compound & symmetry & system & theory & remark & result \\
\hline
VCu2 & I4/mmm & (001) surface, 11.3 Å film & PBEsol & - & N(E) within ~0.2 eV of EF 1.058 states/eV per atom \\
hexagonal ordered Zr0.5Ti0.5B2 & P6/mmm & (11-20) face, 9.3 Å thick layer & HSE06 & - & N(E) within ~0.2 eV of EF 0.312 states/eV per atom \\
MoCo3Al2 & P4/mmm & (101) surface, 7.9 Å film & HSE06 & - & N(E) within ~0.2 eV of EF 0.270 states/eV per atom \\
hexagonal PdSrAs & P63/mmc & - & BLYP & - & N(E) within ~0.2 eV of EF 0.704 states/eV per atom \\
orthorhombic MoTa2Ti & Immm & - & PBEsol & - & N(E) within ~0.2 eV of EF 1.123 states/eV per atom; mean magnitude of the group velocity on the Fermi surface 4.071 10⁵ m/s; Voigt–Reuss–Hill shear modulus 72.45 GPa; E_VRH 193.0 GPa; Poisson's ratio from the Hill-averaged bulk and shear moduli 0.332; longitudinal sound velocity vl (polycrystalline) 4.789 km/s \\
hexagonal ZnBaSi & P63/mmc & (11-20) face, 8.6 Å thick layer & PBEsol & - & N(E) within ~0.2 eV of EF 0.234 states/eV per atom \\
tetragonal RuMo8 & I4/mmm & (110) face, 13.2 Å thick layer & r2SCAN+SOC & doubtful & N(E) within ~0.2 eV of EF 0.972 states/eV per atom \\
tetragonal SnGaPt4 & P4/mmm & (101) face, 3.4 Å thick layer & PBEsol & - & N(E) within ~0.2 eV of EF 0.374 states/eV per atom \\